Simulation summary

Within r2SCAN+rVV10, CaPb2Te3 (No. 167) is found to have a net moment of 0.00 μB/atom.
CaW2O7 (R-3m) was studied in HSE06, where its net moment equals 0.00 μB/atom.
Within r2SCAN, TmIn2Sn (No. 123) (remark: 4f moments left out) is found to have a net moment of 0.00 μB/atom.
Within r2SCAN, TaNiBi (Pmma) is found to have a net moment of 0.00 μB/atom.